{"compound": "MgZrNb2N4", "space_group": "Pnnm", "method": "r2SCAN meta-GGA", "net spin moment [μB/atom]": 0.00}
{"compound": "SrZnO2 (strontium zinc oxide)", "space_group": "Pnma", "method": "r2SCAN meta-GGA", "heat of formation [eV/atom]": -2.32}